Formula & Space group & Theory & Result \\
\hline
NiNSe & P21/c & r2SCAN+rVV10 & calculated band gap 0.00 eV \\
rhombohedral potassium cerium tungsten oxide (K2CeW3O12) & R-3m, rhombohedral & DFT (r2SCAN) & electron band mass 18.00 m₀ \\
tetragonal Sc-Rh-Ga compound Sc5RhGa4 & P4/mmm, tetragonal & DFT (r2SCAN) & avg. Bader vol. (Sc) 11.7 Å³; avg. Bader vol. (Rh) 24.8 Å³; avg. Bader vol. (Ga) 24.7 Å³ \\
monoclinic Sc-Pd-Au compound ScPdAu4 & C2/m, monoclinic & DFT (r2SCAN) & free-carrier plasma frequency 4.40 eV; rms band velocity at the Fermi level 5.53 ×10⁵ m/s; product of electrical resistivity ρ and carrier mean free path λ 15.4 ×10⁻¹⁶ Ω m²; smallest principal plasma frequency 4.17 eV; max. plasma freq. 4.59 eV; product of bulk resistivity and mean free path (ρ0λ) along the optimal axis 14.1 ×10⁻¹⁶ Ω m² \\